Calculated properties

We ran r²SCAN+rVV10 on a free-standing rhombohedral (R3) HfO₂(111) slab with 5 cation layers (indexed on a 5.1 × 5.1 × 5.1 Å cell, at -1.5% biaxial strain, bare, faces named by its polarization as cut) (remark: not checked against measurements; the film left that phase as it relaxed, and what it became depends on the search) and found that its mean bond distance from O to its 3 nearest-neighbor cations at the surface the polarization points toward is 2.19 Å, its mean Bader charge of 3-coordinate oxygen at the positively polarised face is -1.34 e, its mean bond distance from O to its 4 nearest-neighbor cations at the surface the polarization points toward is 2.18 Å and its mean Bader charge of 4-coordinate oxygen at the positively polarised face is -1.34 e. When CHCHCHCHCHO* → CHCCHCHCHO* + H* on Mo(110) is calculated with harmonic transition-state theory on RPBE//rev-vdW-DF2, the log10(k1/s⁻¹), forward step, T = 200 °C is 10.9, the log10(k1/s⁻¹), forward step, T = 300 °C is 11.4, the log10(k1/s⁻¹), forward step, T = 400 °C is 11.7 and the log10 of the reverse rate constant in s⁻¹ at 300 °C, per site at unit coverages is 4.2. We ran r²SCAN + T-matrix and Boltzmann transport on Ga at a substitutional site (GaSi) in Si (elemental silicon) (charge -1, no free-carrier scattering, 1e20 defects/cm³) (remark: this method missed its lab check on dopants that give free carriers) and found that its κL reduction at 300 K is 41 % and its additional thermal resistivity at 300 K is 4.3 m K/kW. When N on O's site next to interstitial H in alpha-quartz SiO2 (space group P3221) (charge -1, spin 1/2, about C1 symmetry, nucleus: O with 2 Si at 1.60 to 1.69 Å, 2.87 Å from the atom with the most spin) is calculated with r²SCAN on HSE06 geometries (remark: this charge is never the stable one), the ¹⁷O quadrupole coupling constant is -4.43 MHz and the ∫(ρ↑ − ρ↓) dV over the atom's Voronoi cell is 0.095 electrons. When the molecular O₂ interstitial defect in amorphous InZnO (In/Zn = 5/1) (mean over sites beside voids) is calculated with HSE06 (remark: a learned potential made the glass; not checked against measurements, and a related check on crystals missed), the (-2/0) thermodynamic transition level below the conduction band edge is 0.16 eV, the (-1/0) thermodynamic transition level below the conduction band edge is 0.41 eV and the (-2/-1) thermodynamic transition level below the conduction band edge is -0.07 eV. When a Ga atom (bonded to 4 O; 3.36 Å from the defect) at interstitial H (charge -1; as H on metal; nearest metals Zn at 1.7 Å, In at 1.9 Å, Zn at 2.6 Å, Zn at 3.4 Å and Ga at 3.4 Å) in InGaZnO₄ in the amorphous phase is calculated with LAK on r²SCAN geometries (remark: such values missed their lab check; a learned potential made the glass; usually not the lowest form at this charge), the quadrupole interaction constant C_Q of the ⁷¹Ga nucleus is 22.7 MHz. We ran rev-vdW-DF2//r²SCAN+rVV10 on the reaction Al* + F* + Si(CH3)3(OCH3)(g) → Al(OCH3)* + SiF(CH3)3(g) at a top Al atom (originally bonded to 2 O and 2 F) on a-Al₂O₃ surface, F surface density 7.2 nm⁻² (1.11 nm² cell) (remark: not checked against measurements; one patch of a glass that a learned potential made; the surface is metastable, as it has a lower form) and found that its reaction energy of the ligand uptake step is -0.35 eV. We ran r2SCAN on the 90° Shockley partial in InAs (space group F-43m) (Burgers vector 1/6⟨112⟩, line along ⟨110⟩, glide plane (111), core structure: glide set, with the double-period reconstruction, dipole array with cores 21 Å apart) (remark: not checked against measurements; a filled level lies in the conduction band, which a lone core would probably empty) and found that its E_core (rc = b, mean of As and In cores) is 0.164 eV/Å and its total energy per unit length of dislocation line, E_core + Eel + ESF, As/In core average is 0.437 eV/Å. We ran RPBE//r²SCAN+rVV10 on the reaction S(surface) + O2(g) → 2 O(surface) + 1/2 S2(g) on O-substituted monolayer MoS₂ (5.7 S replaced per nm², 2 O per replaced S) (1.40 nm² cell) (remark: not checked against measurements; a rebuilt layer, which a real surface needn't reach) and found that its cumulative average reaction energy up to this coverage, starting from zero is -1.36 eV. We ran ωB97M-V//ωB97X-D3(BJ) on the gas-phase reaction WF6 + SiH(OSiH3)3 → W(Si(OSiH3)3)F5 + HF (second reactant: a molecular model of a hydride; surface modeled: silica) (remark: not checked against measurements) and found that its enthalpy change of the reaction at 298 K is 146.8 kJ/mol, its Gibbs free energy of reaction at 100 °C and 1 bar is 152.4 kJ/mol, its Gibbs free energy of reaction at 200 °C and 1 bar is 154.2 kJ/mol, its Gibbs free energy of reaction at 300 °C and 1 bar is 155.8 kJ/mol and its Gibbs free energy of reaction at 400 °C and 1 bar is 157.4 kJ/mol. We ran rev-vdW-DF2//r²SCAN+rVV10 on the etch step (*Ge)(*GeH)(*Si)Si(OH) + H2O(g) → (*GeH)(*Si)Si(OH)2 + *GeH (H2O breaking the Si-Ge back bond) on (2×1)-reconstructed Si₀.₅Ge₀.₅(100) surface with each dimer atom terminated by one hydrogen atom (at the Si that starts bonded to O at 1.66, Si at 2.36, Ge at 2.40 and Ge at 2.47 Å, whose 2.40 Å bond breaks, 1.22 nm² cell) (remark: r2SCAN+rVV10 missed its lab check on barriers; one random arrangement of the alloy) and found that its activation energy Ea with respect to the adsorbed reactant state is 1.43 eV, its energy of the transition state with respect to the infinitely separated reactants is 0.95 eV and its reverse barrier height is 1.03 eV. When the Ne + Ca system (two neutral atoms in free space) (lowest electronic state found, relative to the separate atoms) is calculated with scalar-relativistic r²SCAN (remark: not checked against measurements), the E_int at R = 2.6 Å is 0.209 eV, the E_int at R = 2.8 Å is 0.154 eV, the E_int at R = 3 Å is 0.113 eV, the E_int at R = 3.25 Å is 0.073 eV and the E_int at R = 3.5 Å is 0.043 eV. When the gas-phase dissociative ionization e⁻ + BMe(NH3) → B(NH3) + CH3⁺ + 2 e⁻ is calculated with PBE0-D3(BJ)//ωB97X-D3(BJ) (remark: not checked against measurements), the 0 K thermochemical threshold energy is 13.66 eV. When the reaction CH2C(CH)OH* → CH2C(CH)O* + H* on Ru(10-11) is calculated with harmonic transition-state theory on optB88-vdW//rev-vdW-DF2 (remark: the same calculation in rev-vdW-DF2 missed its lab check on barriers), the log10(k1/s⁻¹), forward step, T = 200 °C is 6.7, the log10(k1/s⁻¹), forward step, T = 300 °C is 7.8, the log10(k1/s⁻¹), forward step, T = 400 °C is 8.6 and the log10 of the reverse rate constant in s⁻¹ at 300 °C, per site at unit coverages is 2.9. When the gas-phase reaction Si(NMe2)2 → Si(NMe2) + NMe2 is calculated with PBE0-D3(BJ), the d(Si-N) to the leaving ligand in the reactant is 1.730 Å, the total Mayer-Wiberg bond order to the leaving ligand is 1.05, the relaxed force constant of the cleaved bond, before cleavage is 393 N/m, the Bader charge of the leaving ligand in the reactant is -0.76 e and the vertical electronic dissociation energy (unrelaxed fragments) is 352 kJ/mol. When the reaction Si(CH3)2(OH)* → Si(CH3)2* + OH* on W(110) is calculated with optB88-vdW//rev-vdW-DF2 (remark: the same calculation in rev-vdW-DF2 missed its lab check), the activation energy (Ea) relative to the adsorbed reactant state is 0.68 eV.